crystal, space group, method, density of states within about 0.4 eV of the Fermi energy [states/eV per atom]
Nb4Pd7Pt5, Cm, optB88-vdW, 0.557